Task: estimate the MGGAC result for Ta3B4 (Immm).
Answer: density of states within about 0.4 eV of the Fermi level 0.261 states/eV per atom

Task: estimate the HSE12s result for neutral V_Rh (site 3 of 3) in strontium rhodium boride Sr3Rh8B6 (Fmmm) (34 atoms/cell).
Answer: density of states within about 0.4 eV of the Fermi level 0.217 states/eV per atom

Q: What does AM05 give for a neutral Ge vacancy in Ca3AuIn3Ge2 (P31m) (27-atom cell)?
A: The density of states within about 0.4 eV of the Fermi level is 0.286 states/eV per atom.

Task: estimate the DFT (r2SCAN) result for neutral Ga_Ag in Ag-In-Ga compound AgInGa2 (P4/mmm) (32 atoms/cell).
Answer: density of states within about 0.4 eV of the Fermi level 0.349 states/eV per atom

Q: What does r²SCAN+SOC give for neutral V_B (site 3 of 4) in B4 Ga1 P4 Sb1 (Imm2) (50 atoms/cell)?
A: The density of states within about 0.4 eV of the Fermi level is 0.130 states/eV per atom.

Task: estimate the DFT-PBEsol result for the Ca-Zn compound CaZn (Cmcm).
Answer: density of states within about 0.4 eV of the Fermi level 0.775 states/eV per atom

Task: estimate the DFT (r2SCAN) result for neutral Sn_Si (site 2 of 2) in Ge3 Si2 Sn1 (P2_1) (24 atoms/cell).
Answer: density of states within about 0.4 eV of the Fermi level 0.070 states/eV per atom

Task: estimate the TM result for the tantalum cobalt boride Ta2Co6B (Fm-3m).
Answer: density of states within about 0.4 eV of the Fermi level 0.532 states/eV per atom and largest spin moment on one atom 0.208 μB

Task: estimate the r²SCAN+D3(BJ) result for In substituting for Sb (site 2 of 3) in GeSb3Se6 (P1) (1 in 9) (remark: doubtful: the cells may differ in a second way, such as a distortion that only some of them made, so their differences needn't come from the stated change).
Answer: density of states within about 0.4 eV of the Fermi level 0.168 states/eV per atom

Task: estimate the DFT (r2SCAN) result for Mn_Fe (site 2 of 4) in Ta-Nb-Fe compound TaNb3Fe8 (R3m) (sublattice concentration 1/32).
Answer: density of states within about 0.4 eV of the Fermi level 0.964 states/eV per atom, spin polarisation near the Fermi level 29.80 %, net spin moment of the cell 68.47 μB and largest spin moment on one atom 2.486 μB

Task: estimate the DFT (r2SCAN) result for Ir_Co (next to 9 Co and 3 Ni) in Co-Ni-Cu compound Co3Ni2Cu2 (R3m) (doped with 16.7% iridium).
Answer: density of states within about 0.4 eV of the Fermi level 0.848 states/eV per atom, spin polarisation near the Fermi level -60.46 %, net spin moment of the cell 12.61 μB and largest spin moment on one atom 1.985 μB

Task: estimate the hybrid DFT (HSE06) result for the Pd-Au-Ag compound PdAu7Ag4 (P-1).
Answer: density of states within about 0.4 eV of the Fermi level 0.224 states/eV per atom

Task: estimate the HISS result for Pb_Sn in calcium tin antimonide Ca5Sn2Sb (Fmmm) (sublattice concentration 1/8).
Answer: density of states within about 0.4 eV of the Fermi level 0.239 states/eV per atom

Task: estimate the BEEF-vdW result for the Ti-Sc-Al compound Ti9Sc2Al25 (Cm) (two solute atoms near each other).
Answer: density of states within about 0.4 eV of the Fermi level 0.565 states/eV per atom

Task: estimate the DFT-PBEsol result for Pb substituting for Sb in Ba6PtSb2 (P31m) (1 in 6).
Answer: density of states within about 0.4 eV of the Fermi level 0.903 states/eV per atom

Task: estimate the r²SCAN+SOC result for As_Ge in yttrium germanide Y5Ge3 (P6_3/mcm) (sublattice concentration 1/12).
Answer: density of states within about 0.4 eV of the Fermi level 0.548 states/eV per atom

Q: What does SOGGA give for Si_Ga (next to 4 Cu, 4 Ga and 2 Pd) in Pd-Cu-Ga compound Pd2Cu3Ga8 (Cmmm) (sublattice concentration 1/16)?
A: The density of states within about 0.4 eV of the Fermi level is 0.312 states/eV per atom.

Q: What does DFT-PBEsol give for Al_Ga in cobalt gallium carbide Co3GaC (Pm-3m) (sublattice concentration 1/7)?
A: The density of states within about 0.4 eV of the Fermi level is 0.755 states/eV per atom.

Q: What does DFT (r2SCAN) give for a neutral Pt vacancy (next to 1 Fe, 7 Ni and 4 Pt) in FePt6Ni5 (Cmmm) (36-atom cell)?
A: The density of states within about 0.4 eV of the Fermi level is 0.816 states/eV per atom, the spin polarisation near the Fermi level is -53.63 %, the net spin moment of the cell is 30.09 μB and the largest spin moment on one atom is 3.463 μB.

Q: What does HISS give for the Gd-Pd-In compound GdPd4In (F-43m)?
A: The density of states within about 0.4 eV of the Fermi level is 0.350 states/eV per atom, the spin polarisation near the Fermi level is 10.04 % and the largest spin moment on one atom is 7.111 μB.

Q: What does rVV10 give for neutral H_i in tantalum manganese sulfide TaMn2S6 (C2/m) (27 atoms/cell)?
A: The density of states within about 0.4 eV of the Fermi level is 0.370 states/eV per atom, the spin polarisation near the Fermi level is -69.76 %, the net spin moment of the cell is 14.39 μB and the largest spin moment on one atom is 2.524 μB.

Q: What does SOGGA11 give for Al_Sn in tin silicide SnSi7 (P2_1/m) (doped with 12.5% aluminum)?
A: The density of states within about 0.4 eV of the Fermi level is 0.147 states/eV per atom.

Q: What does DFT (r2SCAN) give for the W-Mo-Ir-Rh compound WMoIrRh (Pmmm)?
A: The density of states within about 0.4 eV of the Fermi level is 0.518 states/eV per atom.

Q: What does mBEEF give for neutral Mo_W in W-Mo compound WMo7 (P4/mmm) (32 atoms/cell)?
A: The density of states within about 0.4 eV of the Fermi level is 0.623 states/eV per atom.

Task: estimate the DFT (r2SCAN) result for Mn_Fe (site 3 of 4) in Fe-Co-Pt compound Fe9CoPt2 (P4/mmm) (sublattice concentration 1/18).
Answer: density of states within about 0.4 eV of the Fermi level 0.521 states/eV per atom, spin polarisation near the Fermi level -49.89 %, net spin moment of the cell 57.09 μB and largest spin moment on one atom 3.612 μB

Task: estimate the DFT-PBEsol result for Fe2 Hf1 Mg4 Rh8 Zr1 (I4/mmm).
Answer: density of states within about 0.4 eV of the Fermi level 0.376 states/eV per atom, spin polarisation near the Fermi level -7.03 %, largest spin moment on one atom 3.150 μB and energy of mixing from Mg2ZrFeRh4 and Mg2HfFeRh4 in the P4/mmm structure 0.185 meV/atom

Q: What does DFT-PBEsol give for Li_Cu (site 1 of 2) in famatinite-type Cu3SbSe4 (sublattice concentration 1/12)?
A: The density of states within about 0.4 eV of the Fermi level is 0.373 states/eV per atom.

Q: What does DFT (LDA) give for Re_Mg in spinel Mg2VO4 (sublattice concentration 1/8) (remark: doubtful)?
A: The density of states within about 0.4 eV of the Fermi level is 0.401 states/eV per atom, the spin polarisation near the Fermi level is 72.12 %, the net spin moment of the cell is 3.014 μB and the largest spin moment on one atom is 0.929 μB.

Q: What does r²SCAN+D3(BJ) give for Nb2WS6 (C2/m)?
A: The density of states within about 0.4 eV of the Fermi level is 0.313 states/eV per atom.

Task: estimate the DFT (LDA) result for the Ba-Ga-Al compound BaGa3Al4 (P4/mmm) (remark: doubtful).
Answer: density of states within about 0.4 eV of the Fermi level 0.272 states/eV per atom

Q: What does MGGAC give for the titanium molybdenum aluminum carbide Ti3Mo2Al2C3 (R3m)?
A: The density of states within about 0.4 eV of the Fermi level is 0.421 states/eV per atom.

Q: What does r²SCAN+D3(BJ) give for TiMo3Se7Te (P1)?
A: The density of states within about 0.4 eV of the Fermi level is 0.368 states/eV per atom.